Compound	Space group	Case	Functional	E_strained − E_unstrained [meV per atom]	Average in-plane stress (σ_xx + σ_yy)/2 (tensile > 0) [GPa]
B4P3N	Imm2	+2% biaxial strain in the (010) plane	r²SCAN+rVV10	20.91	10.85
monoclinic cadmium zinc tungsten oxide (CdZn₃W₄O₁₆)	P2, no. 3	under biaxial strain of -1% in the (100) plane	r²SCAN	1.597	-2.325